DFT results

* α-cristobalite SiO<sub>2</sub>(101) with an F coverage of 4.9 nm⁻², ligand transfer F* + SiBr(CH3)3 → Br* + SiF(CH3)3, which hands Br to a top Si atom (originally bonded to 3 O and 1 F), surface unit cell of 1.63 nm²: HSE06-D3(BJ)//r²SCAN+rVV10 (remark: not checked against measurements) adsorption energy before reaction (negative if bound) -0.50 eV, reaction energy (from the separated reactants to the separated products) 0.15 eV, reaction energy (from the separated reactants to the adsorbed products, before desorption) -0.21 eV, desorption energy of the gaseous product 0.36 eV